{"compound": "the reaction Rh(CH2CHCH2)3(g) + 18 H2O(g) → Rh(s) + 9 CO2(g) + 51/2 H2(g)", "method": "ωB97M-V with measured sublimation enthalpies", "remark": "this method missed its lab check", "enthalpy change of the reaction at 298 K [eV]": 5.95}
{"compound": "the reaction 1/2 [CoCl2]2(g) + 3 SiH3N(CH3)2(g) → CoSi2(s) + 3 CH3NCH2(g) + SiCl2(g) + 6 H2(g)", "method": "ωB97M-V with measured sublimation enthalpies and rev-vdW-DF2's formation energy of the solid", "remark": "this method missed its lab check", "enthalpy change of the reaction at 298 K [eV]": 2.15}
{"compound": "reaction 3 Ir(acac)(CO)2(g) + 10 SiH2I2(g) → Ir3Si5(s) + 3 CH3C(O)CHCCH2(g) + 5 SiI4(g) + 3/2 CO2(g) + 9/2 CO(g) + 10 H2(g) + 3/2 H2O(g)", "system": "acac: acetylacetonate", "method": "CCSD(T) with measured sublimation enthalpies and rev-vdW-DF2's formation energy of the solid", "enthalpy change of the reaction at 298 K [eV]": 0.76}
{"compound": "reaction Ni(CH2CHCH2)Cp(g) + SiH3CH3(g) → NiSi(s) + 9/5 CpH(g) + 13/5 H2(g)", "method": "ωB97M-V with measured sublimation enthalpies and rev-vdW-DF2's formation energy of the solid", "remark": "this method missed its lab check", "enthalpy change of the reaction at 298 K [eV]": -1.14}
{"compound": "reaction 2 RuCl2(CO)3(g) + 13/3 SiH3N(CH3)2(g) → Ru2Si3(s) + 4/3 SiHCl3(g) + 13/3 CH3NCH2(g) + 6 CO(g) + 8 H2(g)", "method": "ωB97M-V with measured sublimation enthalpies and rev-vdW-DF2's formation energy of the solid", "remark": "this method missed its lab check", "enthalpy change of the reaction at 298 K [eV]": 0.63}
{"compound": "reaction 2 Ni(dmap)2(g) + 2 Si2Cl6(g) → Ni2Si(s) + 4 CH3N(CH3)CH2C(CH3)O(g) + 3 SiCl4(g) + 2 H2(g)", "system": "dmap: 1-dimethylamino-2-propoxide", "method": "ωB97M(2) with measured sublimation enthalpies and rev-vdW-DF2's formation energy of the solid", "remark": "the same calculation in ωB97M-V missed its lab check", "enthalpy change of the reaction at 298 K [eV]": 1.19}
{"compound": "overall reaction RuO₄ (g) + 4CO (g) → Ru (s) + 4CO₂ (g)", "method": "ωB97M-V with measured sublimation enthalpies", "remark": "this method missed its lab check", "enthalpy change of the reaction at 298 K [eV]": -11.37}
{"compound": "reaction TaI₅(g) + 13/4 SiH₂I₂(g) → TaSi₂(s) + 5/4 SiI₄(g) + 13/2 HI(g)", "method": "ωB97M(2) with measured sublimation enthalpies and rev-vdW-DF2's formation energy of the solid", "remark": "the same calculation in ωB97M-V missed its lab check", "enthalpy change of the reaction at 298 K [eV]": 2.54}
{"compound": "reaction 2 MoO2Cl2(g) → Mo(s) + MoCl4(g) + 2 O2(g)", "method": "ωB97M-V with measured sublimation enthalpies", "remark": "this method missed its lab check", "enthalpy change of the reaction at 298 K [eV]": 8.07}
{"compound": "reaction WBr₅(g) + 13/4 SiH₂Cl₂(g) → WSi₂(s) + 5/4 SiBr₄(g) + 13/2 HCl(g)", "method": "ωB97M(2) with measured sublimation enthalpies and rev-vdW-DF2's formation energy of the solid", "remark": "the same calculation in ωB97M-V missed its lab check", "enthalpy change of the reaction at 298 K [eV]": 0.68}
{"compound": "reaction CoCp2(g) + AlH(CH3)2(g) → CoAl(s) + 4 CH3CCH(g) + 1/2 H2(g)", "method": "ωB97M(2) with measured sublimation enthalpies and rev-vdW-DF2's formation energy of the solid", "remark": "the same calculation in ωB97M-V missed its lab check", "enthalpy change of the reaction at 298 K [eV]": 4.77}
{"compound": "reaction TiI₄(gas) + 4 SiH₃N(CH₃)₂(gas) ⟶ TiSi₂(solid) + 4 CH₃NCH₂(gas) + 2 SiI₂(gas) + 8 H₂(gas)", "method": "ωB97M-V with measured sublimation enthalpies and rev-vdW-DF2's formation energy of the solid", "remark": "this method missed its lab check", "enthalpy change of the reaction at 298 K [eV]": 7.07}
{"compound": "reaction IrF6(g) + 3 H2O(g) → Ir(s) + 3/2 O2(g) + 6 HF(g)", "method": "ωB97M-V with measured sublimation enthalpies", "remark": "this method missed its lab check", "enthalpy change of the reaction at 298 K [eV]": -0.05}
{"compound": "reaction 3 Rh(acac)(CO)2(g) + 4 SiH4(g) → Rh3Si4(s) + 3 CH3CCH(g) + 3 CH2CO(g) + 6 CO(g) + 13/2 H2(g) + 3 H2O(g)", "system": "acac: acetylacetonate", "method": "ωB97M(2) with measured sublimation enthalpies and rev-vdW-DF2's formation energy of the solid", "remark": "the same calculation in ωB97M-V missed its lab check", "enthalpy change of the reaction at 298 K [eV]": 5.05}
{"compound": "reaction 2 Co(EtCp)2(g) + 9 Al(CH3)3(g) + 47/2 H2(g) → Co2Al9(s) + 14 C2H4(g) + 27 CH4(g)", "method": "ωB97M(2) with measured sublimation enthalpies and rev-vdW-DF2's formation energy of the solid", "remark": "the same calculation in ωB97M-V missed its lab check", "enthalpy change of the reaction at 298 K [eV]": -12.51}
{"compound": "reaction NiCp(NO)(g) + 2 SiH3N(CH3)2(g) → NiSi2(s) + CpH(g) + 2 CH3NCH2(g) + 7/2 H2(g) + NO(g)", "method": "ωB97M(2) with measured sublimation enthalpies and rev-vdW-DF2's formation energy of the solid", "remark": "the same calculation in ωB97M-V missed its lab check", "enthalpy change of the reaction at 298 K [eV]": 2.68}
{"compound": "reaction Ni(tmeda)Cl2(g) + 2 Al(C2H5)3(g) → Ni(s) + 2 Al(C2H5)2Cl(g) + tmeda(g) + C2H4(g) + C2H6(g)", "system": "tmeda: tetramethylethylenediamine", "method": "CCSD(T) with measured sublimation enthalpies", "enthalpy change of the reaction at 298 K [eV]": -0.88}
{"compound": "reaction PtCl2(CO)2(g) + 2 SiH3N(CH3)2(g) → PtSi(s) + 2 CH3NCH2(g) + SiCl2(g) + 2 CO(g) + 4 H2(g)", "method": "CCSD(T) with measured sublimation enthalpies and rev-vdW-DF2's formation energy of the solid", "enthalpy change of the reaction at 298 K [eV]": 1.31}
{"compound": "reaction Ti(N(CH3)2)2Cl2(g) + 11/6 [AlCl3]2(g) + 9/2 H2(g) → Al3Ti(s) + 2/3 AlCl3(g) + 2 CH3NCH2(g) + 11 HCl(g)", "method": "ωB97M(2) with measured sublimation enthalpies and rev-vdW-DF2's formation energy of the solid", "remark": "the same calculation in ωB97M-V missed its lab check", "enthalpy change of the reaction at 298 K [eV]": 15.64}
{"compound": "reaction Mo((CH3)3CN)2(N(CH3)2)2(g) + 2/3 Si3H8(g) → MoSi2(s) + 2 CH3C(CH2)CH3(g) + 2 CH3NCH2(g) + 14/3 H2(g) + N2(g)", "method": "ωB97M-V with measured sublimation enthalpies and rev-vdW-DF2's formation energy of the solid", "remark": "this method missed its lab check", "enthalpy change of the reaction at 298 K [eV]": -0.26}
{"compound": "reaction 3 Al(CH3CH(CH2)CH3)3(g) + Sc(N(CH3)2)3(g) → Al3Sc(s) + 9/2 CH3CH(CH3)CH3(g) + 9/2 CH3C(CH2)CH3(g) + 3 CH3NCH2(g) + 3/2 H2(g)", "method": "ωB97M(2) with measured sublimation enthalpies and rev-vdW-DF2's formation energy of the solid", "remark": "the same calculation in ωB97M-V missed its lab check", "enthalpy change of the reaction at 298 K [eV]": 2.47}
{"compound": "reaction Co(acac)3(g) + 2 Si2Cl6(g) + 3/2 H2(g) → CoSi(s) + 3 SiCl4(g) + 6 C2H4(g) + 3 CO2(g)", "system": "acac: acetylacetonate", "method": "ωB97M(2) with measured sublimation enthalpies and rev-vdW-DF2's formation energy of the solid", "remark": "the same calculation in ωB97M-V missed its lab check", "enthalpy change of the reaction at 298 K [eV]": 2.17}
{"compound": "reaction Ni(CH2CHCH2)Cp(g) + 23 Al(CH3)2Cl(g) → NiAl3(s) + 17/2 AlCp(g) + 23/2 Al(CH3)Cl2(g) + 71/2 H2(g)", "method": "ωB97M(2) with measured sublimation enthalpies and rev-vdW-DF2's formation energy of the solid", "remark": "the same calculation in ωB97M-V missed its lab check", "enthalpy change of the reaction at 298 K [eV]": 24.56}
{"compound": "reaction TiBr4(g) + 7/3 Al(CH3)3(g) + 7/2 H2(g) → TiAl(s) + 4/3 AlBr3(g) + 7 CH4(g)", "method": "ωB97M(2) with measured sublimation enthalpies and rev-vdW-DF2's formation energy of the solid", "remark": "the same calculation in ωB97M-V missed its lab check", "enthalpy change of the reaction at 298 K [eV]": -4.69}